Computed values

InGaAl2P4 (Pmn2_1) by r2SCAN meta-GGA → E_form -0.58 eV per atom
Hf2NbC2N (Immm) by r2SCAN meta-GGA → E_form -1.21 eV per atom
Ga7RuSi8O28 (P1) by r2SCAN meta-GGA → E_form -2.45 eV per atom
CuIn11W12O48 (Fmmm) by r²SCAN+U → E_form -2.03 eV per atom